Computed values

formula, space group, case, functional, Bader charge of the Cl atom (defect charge +2) [e]
InAl7N8, Cm, "Cl on N's site, an ordered alloy, on the 2a site with 4 Al neighbours at a mean 1.94 Å", r²SCAN, -0.97